Computed values

| Compound | System | Theory | Remark | Result |
|---|---|---|---|---|
| amorphous In-Ga-Zn oxide (In:Ga:Zn = 2:1:2) | O atom (bonded to 3 In and 1 Zn; 2.64 Å from the defect) at an O vacancy holding one H (charge +1; as H on metal; the missing O was bonded to 3 In and 1 Ga; nearest metals Ga at 1.8 Å, In at 2.4 Å, In at 2.5 Å, In at 2.5 Å and Ga at 3.6 Å) | LAK on r²SCAN geometries | such values missed their lab check; a learned potential made the glass | ¹⁷O NMR quadrupolar coupling parameter C_Q -1.79 MHz |
| a-InGaZnO4 (cooling rate 3 K/ps) | O atom (neighbours Ga at 1.81 Å (which has 4 O), Zn at 1.90 Å (4 O), In at 2.08 Å (4 O); 2.91 Å from the defect) at interstitial H (charge -1; as H on metal; nearest metals In at 1.8 Å, Ga at 2.7 Å, Zn at 2.9 Å, Ga at 2.9 Å and In at 2.9 Å) | LAK on r²SCAN geometries | such values missed their lab check; a learned potential made the glass; usually not the lowest form at this charge; includes a lasting rearrangement of the glass | ¹⁷O NMR quadrupolar coupling parameter C_Q 4.38 MHz; asymmetry parameter of the nuclear quadrupole interaction 0.74 |